DFT results

| Crystal | Symmetry | System | Method | Remark | Result |
|---|---|---|---|---|---|
| Nb<sub>4</sub>Rh | No. 87 | - | vdW-DF-cx | - | electronic density of states near the Fermi level (within about 0.2 eV) 0.732 states/eV per atom |
| Zr<sub>2</sub>TiHfN<sub>4</sub> | No. 156 | - | DFT-LDA | - | electronic density of states near the Fermi level (within about 0.2 eV) 0.277 states/eV per atom |
| K<sub>5</sub>InO<sub>2</sub>S | No. 123 | - | r²SCAN | - | electronic density of states near the Fermi level (within about 0.2 eV) 0.263 states/eV per atom |
| SrMgAgSn2 | I-4m2 | -1.5% uniaxial strain along [001] | OFR2 | - | electronic density of states near the Fermi level (within about 0.2 eV) 0.222 states/eV per atom; E(ε) − E(0) 1.783 meV per atom; σ (uniaxial, tension positive) -1.257 GPa |
| TaW<sub>5</sub> | No. 65 | -3.6% uniaxial deformation along [001], cell otherwise fixed | AM05 | - | electronic density of states near the Fermi level (within about 0.2 eV) 0.361 states/eV per atom |
| Sr<sub>2</sub>PdAl | No. 160 | - | HISS+SOC | - | electronic density of states near the Fermi level (within about 0.2 eV) 0.668 states/eV per atom; average v<sub>F</sub> 5.045 10⁵ m/s |
| Ti<sub>3</sub>Ir<sub>2</sub>Ga<sub>3</sub> | No. 189 | - | GGA-PBEsol | - | electronic density of states near the Fermi level (within about 0.2 eV) 0.428 states/eV per atom; polycrystalline shear modulus in the Voigt-Reuss-Hill approximation 76.70 GPa; VRH Young's modulus 199.0 GPa; elastic constant C<sub>11</sub> 249.5 GPa; elastic constant C<sub>12</sub> 137.4 GPa; elastic constant C<sub>13</sub> 103.2 GPa |
| TaReS<sub>3</sub>Te | No. 156 | - | r2SCAN+D3(BJ) | - | electronic density of states near the Fermi level (within about 0.2 eV) 0.449 states/eV per atom; spin polarisation of the electronic states near the Fermi level -18.96 %; largest local spin magnetic moment μ<sub>spin</sub> 0.346 μB |
| IrPt<sub>4</sub> | No. 87 | - | WC | - | electronic density of states near the Fermi level (within about 0.2 eV) 1.558 states/eV per atom |
| HfVW<sub>2</sub> | No. 216 | at the lattice parameters of NbVW<sub>2</sub> | rSCAN | - | electronic density of states near the Fermi level (within about 0.2 eV) 1.126 states/eV per atom; average v<sub>F</sub> 5.033 10⁵ m/s |
| Hf<sub>4</sub>InSnN<sub>2</sub> | No. 187 | - | HSE | - | electronic density of states near the Fermi level (within about 0.2 eV) 0.332 states/eV per atom |
| quaternary Heusler MnCoNiSn | F-43m | +1% biaxial strain in the (001) plane, other dimensions held | HSE | - | electronic density of states near the Fermi level (within about 0.2 eV) 0.174 states/eV per atom; spin polarisation of the electronic states near the Fermi level 43.28 %; largest local spin magnetic moment μ<sub>spin</sub> 4.150 μB; E(ε) − E(0) 2.306 meV per atom; average in-plane stress (tensile positive) 2.618 GPa |
| NbV<sub>2</sub>S<sub>6</sub> | No. 148 | - | rVV10 | - | electronic density of states near the Fermi level (within about 0.2 eV) 0.592 states/eV per atom; spin polarisation of the electronic states near the Fermi level 21.57 %; largest local spin magnetic moment μ<sub>spin</sub> 0.774 μB |
| LaZnSi | No. 187 | +2% isotropic strain within the (0001) plane | GGA-PBEsol | - | electronic density of states near the Fermi level (within about 0.2 eV) 0.849 states/eV per atom; average v<sub>F</sub> 2.879 10⁵ m/s; E(ε) − E(0) 9.762 meV per atom; average in-plane stress (tensile positive) 3.532 GPa |
| Rh<sub>3</sub>CuIn<sub>4</sub> | No. 123 | - | SCAN | - | electronic density of states near the Fermi level (within about 0.2 eV) 0.373 states/eV per atom |
| Y<sub>3</sub>Ru<sub>2</sub>Au | No. 123 | ε_[100] = -1.5%, uniaxial | r2SCAN+rVV10 | - | electronic density of states near the Fermi level (within about 0.2 eV) 0.482 states/eV per atom; E(ε) − E(0) 1.757 meV per atom; σ (uniaxial, tension positive) -2.015 GPa |
| Al<sub>4</sub>NP<sub>2</sub>Sb | No. 156 | at the lattice parameters of Ga<sub>4</sub>NP<sub>2</sub>Sb | HSE | - | electronic density of states near the Fermi level (within about 0.2 eV) 0.075 states/eV per atom |
| PtNi<sub>5</sub> | No. 187 | at the lattice parameters of CoNi<sub>5</sub> | HSE | - | electronic density of states near the Fermi level (within about 0.2 eV) 0.364 states/eV per atom; spin polarisation of the electronic states near the Fermi level -38.26 %; largest local spin magnetic moment μ<sub>spin</sub> 0.919 μB |
| Cd<sub>3</sub>IrAu<sub>2</sub> | No. 123 | - | DFT-LDA | - | electronic density of states near the Fermi level (within about 0.2 eV) 0.372 states/eV per atom |
| Ta7Cr | Cmmm | - | GGA-PBEsol | - | electronic density of states near the Fermi level (within about 0.2 eV) 1.261 states/eV per atom |
| CaAlLaGa | No. 216 | - | PBEsol+D3 | - | electronic density of states near the Fermi level (within about 0.2 eV) 0.759 states/eV per atom; average v<sub>F</sub> 4.461 10⁵ m/s |
| CrRh<sub>4</sub> | No. 87 | ε_[100] = -0.5%, uniaxial | rev-vdW-DF2 | - | electronic density of states near the Fermi level (within about 0.2 eV) 1.131 states/eV per atom; spin polarisation of the electronic states near the Fermi level 17.31 %; largest local spin magnetic moment μ<sub>spin</sub> 1.890 μB |
| Ba<sub>2</sub>Zn | No. 139 | - | DFT-LDA | - | electronic density of states near the Fermi level (within about 0.2 eV) 1.019 states/eV per atom; average v<sub>F</sub> 4.097 10⁵ m/s |
| MnIrCoGe | No. 216 | - | r2SCAN-L | - | electronic density of states near the Fermi level (within about 0.2 eV) 0.268 states/eV per atom; average v<sub>F</sub> 5.847 10⁵ m/s; spin polarisation of the electronic states near the Fermi level 93.46 %; largest local spin magnetic moment μ<sub>spin</sub> 3.417 μB |
| In<sub>4</sub>NP<sub>3</sub> | No. 160 | (0001) plane strained biaxially by +3%, remaining dimensions unchanged | BLYP | doubtful: the average over energy may be far from the value at the Fermi level itself, and can even change the other way | electronic density of states near the Fermi level (within about 0.2 eV) 0.062 states/eV per atom |
| In<sub>2</sub>BiS | No. 166 | - | optB86b-vdW | - | electronic density of states near the Fermi level (within about 0.2 eV) 0.553 states/eV per atom; average v<sub>F</sub> 7.182 10⁵ m/s |
| YTaAs | No. 139 | +1.5% isotropic strain within the (001) plane | HSEsol | doubtful: the k-mesh, or the interpolation on it, may be too coarse | electronic density of states near the Fermi level (within about 0.2 eV) 0.501 states/eV per atom |
| Mo<sub>2</sub>O<sub>3</sub> (molybdenum(III) oxide) | No. 167 | ε_[11-20] = +1%, uniaxial | r²SCAN | - | electronic density of states near the Fermi level (within about 0.2 eV) 0.142 states/eV per atom |
| Zr<sub>3</sub>Ge | No. 221 | - | vdW-DF-C09 | - | electronic density of states near the Fermi level (within about 0.2 eV) 1.161 states/eV per atom; average v<sub>F</sub> 3.507 10⁵ m/s |
| γ-MoC | P-6m2 | +3% biaxial strain in the (10-10) plane, other dimensions held | v2-sregTM | - | electronic density of states near the Fermi level (within about 0.2 eV) 0.222 states/eV per atom; average v<sub>F</sub> 5.162 10⁵ m/s |
| TaNbW<sub>2</sub> | No. 44 | - | r²SCAN | - | electronic density of states near the Fermi level (within about 0.2 eV) 0.658 states/eV per atom; average v<sub>F</sub> 5.896 10⁵ m/s; direction-averaged Drude plasma frequency 6.824 eV; orientation-averaged ρλ product 7.869 10⁻¹⁶ Ω m² |
| PtAsTe | No. 31 | - | r2SCAN+SOC | - | electronic density of states near the Fermi level (within about 0.2 eV) 0.517 states/eV per atom |